DFT results

When CH3CH(CH3)NCCH2 adsorbed on Si-terminated CoSi2(111) is calculated with optB88-vdW//rev-vdW-DF2 (remark: the same calculation in rev-vdW-DF2 missed its lab check), the adsorption energy (negative if bound) is -2.40 eV and the formation energy (against CH4(g), NH3(g) and H2(g)) is 3.68 eV.
When the etch step *Ga + *OH + HCl(g) + H2O(g) → *Ga-Cl + H2O(g) + H2O(g) (HCl turning OH into H2O, with H2O as the proton's relay) on GaN(10-10) passivated with a single OH on every outermost Ga and a single H on every outermost N (0.99 nm² surface cell) is calculated with r2SCAN+rVV10, the highest occupied level of the slab (after the step, with any gaseous product gone, relative to vacuum) is -6.80 eV, the lowest unoccupied level of the slab (after the step, with any gaseous product gone, relative to vacuum) is -3.91 eV and the change in the cell's outward dipole (after the step, with any gaseous product gone, from the surface before the step) is -0.15 e Å.
We ran ωB97M-V//ωB97X-D3(BJ) on the gas-phase dissociative ionization e⁻ + Rh(hfac)(cod) → Rh(hfac)⁺ + cod + 2 e⁻ (cod: 1,5-cyclooctadiene, hfac: hexafluoroacetylacetonato) (remark: not checked against measurements) and found that its thermochemical threshold energy at 0 K is 11.74 eV.
When the aqueous cleavage of the Ge-Ge bond of GeH2(GeH3)-GeH3 (a cluster model of germanium) by acid hydrolysis with H3O⁺ (3 further explicit waters, etchant at 1 mol/L, an alternative to the lowest path found, dissociative path) is calculated with PBE0-D3(BJ)/SMD//B3LYP-D4 (remark: this method missed its lab check; rough, as a constrained structure stands in for a saddle; ωB97M-V's barriers for Ge and SiGe are far above those from measured etch rates), the Gibbs energy barrier at 25 °C (largest rise from the reactants or any minimum reached first) is 191.0 kJ/mol.
We ran DFT (r2SCAN) on an O atom (bonded to 2 In and 2 Zn; 3.56 Å from the defect) at interstitial H (charge -1; as a hydroxyl; nearest metals Ga at 2.5 Å, Zn at 2.7 Å, In at 2.8 Å, Ga at 3.4 Å and Zn at 3.6 Å) in amorphous indium gallium zinc oxide with an atomic ratio of In:Ga:Zn = 1:1:4 (remark: such values missed their lab check; a learned potential made the glass; metals trap two of the electrons, and in HSE06 such forms are almost never as stable as charge +1; includes a lasting rearrangement of the glass) and found that its quadrupole coupling C_Q of ¹⁷O is 2.33 MHz and its field-gradient asymmetry η is 0.59.
When dimethylbis(methylcyclopentadienyl)hafnium adsorbed on a full inhibitor layer of bis(dimethylamino)dimethylsilane (bound by SiMe2(NMe2)2 + H* → SiC4H12N* + C2H7N; 1.7 per nm²) on amorphous HfO2 surface with an OH density of 6.7 nm⁻² (in-plane cell area 1.19 nm², pressure of the gas 10 Pa) is calculated with transition-state theory on HSE06-D3(BJ)//r2SCAN+rVV10 (remark: not checked against measurements; crowded by its periodic images; one patch of a glass that a learned potential made; with estimated vibrations), the log10 of the equilibrium fractional coverage by the intact molecule, ignoring reactions (250 °C) is -7.5.
When gaseous RuEt(CO) (name: carbonyl(ethyl)ruthenium) is calculated with r2SCAN-D4//ωB97X-D3(BJ) (remark: not checked against measurements), the vertical ionization energy is 7.32 eV and the vertical electron affinity is 0.82 eV.
When gaseous Ta(NtBu)F3 is calculated with PBE0-D3(BJ), the Ta-N distance (centre to ligand) is 1.745 Å, the Ta-F distance (centre to ligand) is 1.873 Å, the intrinsic atomic orbital charge on the central Ta is 1.85 e and the Bader charge on the central Ta is 2.85 e.
When the reaction O-H* + Hf(MeCp)2Me(OMe) → O-Hf(MeCp)2Me* + MeOH (Hf(MeCp)2Me(OMe) = methoxo(methyl)bis(methylcyclopentadienyl)hafnium) on methylated amorphous SiO2 as a model for SiOCH, with 2.8 Si–CH3 nm⁻² and 1.4 OH nm⁻² (in-plane cell area 1.45 nm², pressure of the gas 10 Pa) is calculated with transition-state theory on optB88-vdW//r2SCAN+rVV10 (remark: r2SCAN+rVV10 missed its lab check on sticking probabilities; one patch of a glass that a learned potential made; the slab may have a lower form), the Arrhenius activation energy of the reaction from the adsorbed state (250 °C) is 0.48 eV, the log10 of the rate constant of the reaction from the adsorbed state in s⁻¹ (250 °C) is 7.4, the log10 of the reverse rate constant in s⁻¹ (250 °C) is 11.7 and the log10 of the reaction probability per collision (250 °C) is -1.2.
When the reaction CH2CHCHCH2* + O* → CH2CHCHCH* + OH* on Ru(0001) is calculated with optB88-vdW//rev-vdW-DF2 (remark: the same calculation in rev-vdW-DF2 missed its lab check), the activation barrier from the separately adsorbed reactants is 1.49 eV.
We ran TASK on r2SCAN geometries on heavily doped InGaZnO4 (R3m) in which 3.1×10²¹ beryllium atoms per cm³ replace 25% of the zinc atoms (gallium and zinc occupying different crystal layers, neutral dopant superlattice, r2SCAN cell parameters of the undoped host, SOC excluded) (remark: not checked against measurements) and found that its number of free carriers per dopant in the host's bands is 0.00.
We ran PBEsol + Boltzmann transport with a constant mean free path on YIrSi (space group No. 62) (DFT-r2SCAN optimised structure, b0 < a0 < c0) (remark: not checked against measurements) and found that its transverse orbital magnetoresistance Δρ/ρ (averaged over three axes, with field times mean free path at 100 T nm) is 0.47 %, its transverse orbital magnetoresistance Δρ/ρ (averaged over three axes, with field times mean free path at 1000 T nm) is 24 %, its longitudinal orbital magnetoresistance Δρ/ρ (averaged over three axes, with field times mean free path at 100 T nm) is 0.25 % and its longitudinal orbital magnetoresistance Δρ/ρ (averaged over three axes, with field times mean free path at 1000 T nm) is 11 %.
When an O atom (in C6MoO6; bonded to C, and to Si of the surface) of reacted Mo(CO)6 (turned into C6H2MoNO6 (with NH2 from the slab, on Si)) on a-Si3N4 with 4.3 NH2/nm² and 4.3 NH/nm² (θ = 0.86 nm⁻²) is calculated with r2SCAN on r2SCAN+rVV10 geometries (remark: one small patch, and a learned potential made the glass; the surface is metastable, as it has a lower form; other products may be lower), the Bader charge of O (ground state) is -1.44 e, the Bader charge of O (with the core hole, counting its charge) is -0.85 e and the adsorbate's gain of Bader electrons with the core hole (which overstates the charge transfer) is 0.23.
When an F atom (bonded to C; one of 6 alike) of intact adsorbed hexafluoroacetylacetone (enol) on bare Ir(111) (coverage 0.98 per nm²) is calculated with r2SCAN ΔSCF on r2SCAN+rVV10 geometries (remark: not checked against measurements), the core-level F 1s binding-energy shift (relative to F bonded to C in gaseous Hhfac, 1.35 Å from its heavy neighbour, after adding the adsorbate-free surface's work function) is -1.96 eV, the initial-state part of the F 1s shift (relative to F bonded to C in gaseous Hhfac, 1.35 Å from its heavy neighbour, after adding the adsorbate-free surface's work function) is -0.13 eV and the final-state (screening) part of the F 1s shift (relative to F bonded to C in gaseous Hhfac, 1.35 Å from its heavy neighbour, after adding the adsorbate-free surface's work function) is -1.83 eV.
We ran DFT (r2SCAN) on a ruthenium-for-germanium substitution in zinc-blende Ge0.5Si0.5 and found that its unpaired electrons (charge 0) is 0.0, its unpaired electrons (charge -1) is 1 and its local moment on the Ru atom (charge -1, in its PAW sphere) is 0.29 μB.
When a 1T-PtSe2-monolayer-supported Cu4 cluster (no chemical reaction with the support) is calculated with rev-vdW-DF2 (remark: the same calculation in r2SCAN+rVV10 missed its lab check), the energy of the heaped or upright form less the flat-lying form is 0.17 eV.
When a boron-for-titanium substitution in rhombohedral barium titanate (space group No. 160) (Δμi = 0 for all elements, relative to the elemental phases) is calculated with r2SCAN with HSE06 band edges (remark: not checked against measurements), the formation energy with Fermi level in mid gap is 4.63 eV and the most stable charge with Fermi level in mid gap is -1 e.
When SiCH3 + H → CH4 + Si (all species adsorbed on Si-terminated IrSi(011), cell axes b < a < c) is calculated with rev-vdW-DF2, the C-Si distance in the transition state (breaking bond) is 2.17 Å, the C-H distance in the transition state (forming bond) is 1.42 Å, the magnitude of the transition state's imaginary frequency (rigid slab) is 1127 cm-1, the net Bader charge on the adsorbate in the transition state is 0.53 e and the zero-point correction to the forward barrier is -0.04 eV.
When the mean spectrum of 32 random O atoms in a-InGaZnO4 (cooling rate 3 K/ps) (pristine, broadened by 1 eV, energies aligned to the experimental peak of ZnO) is calculated with r2SCAN with half a core hole (remark: not checked against measurements; a learned potential made the glass), the peak cross-section of the O K-edge absorption (the only peak) is 0.97 Mb.
We ran HSE06-D3(BJ)//r2SCAN+rVV10 on the reaction C4H12NOSi* + H2O → C4H13NOSi + OH* at a full inhibitor layer of bis(dimethylamino)dimethylsilane (bound by SiMe2(NMe2)2 + H* → SiC4H12N* + C2H7N; 2.3 per nm²) on monoclinic ZrO2(-111), hydroxylated (4.5 bridging OH per nm²) (1.33 nm² supercell) (remark: r2SCAN+rVV10 missed its lab check on layers' densities and losses; a higher saddle may lie on the way) and found that its activation barrier (from the adsorbed state) is 1.57 eV and its transition-state energy (relative to the separated reactants) is 0.63 eV.
We ran HSE06 on r2SCAN+rVV10 geometries on a free-standing (112) film of 6 cation layers cut from anatase (I41/amd) TiO2 (with 1 HF taken up on each face per 29 Å² cell) (remark: not checked against measurements) and found that its surface energy (mean of both faces, relative to the crystal and free HF at 0 K) is 0.08 J/m2 and its energy change from the bare film (per HF taken up, negative if favorable) is -1.445 eV.
When the band of the bend of AsH bonded to As and two Ga (the lower in wavenumber of 2 such; 4 modes per cell) on GaAs(100)-(2×2), ending in As dimers with one H each (cell area 1.3 nm²) is calculated with DFT-PBEsol, the harmonic wavenumber (intensity-weighted mean) is 521 cm-1.
We ran RPBE//r2SCAN+rVV10 on the reaction O-Hf(NEtMe)3* + H2O → O-Hf(NEtMe)2(OH)* + HNEtMe (co-reactant's ligand exchange; following O-H* + Hf(NEtMe)4 → O-Hf(NEtMe)3* + HNEtMe; the grafted Hf is bonded to one O and two OH of the surface) on α-Al2O3(0001), hydroxylated, 15.3 bridging OH groups/nm² (1.37 nm² surface cell) (remark: r2SCAN+rVV10 missed its lab check on barriers) and found that its activation barrier (from the adsorbed state) is 0.96 eV, its transition-state energy (relative to the separated reactants) is 0.74 eV and its reverse barrier (from the adsorbed products) is 1.75 eV.
We ran RPBE//rev-vdW-DF2 on the CO adlayer on the Si-terminated NiSi2(111) surface (surface cell area 1.15 nm²) (remark: not checked against measurements; at best metastable in rev-vdW-DF2) and found that its mean adsorption energy per adsorbate (negative if bound) (7.8 per nm²) is 0.11 eV and its mean adsorption energy per adsorbate (negative if bound) (9.5 per nm²) is 0.13 eV.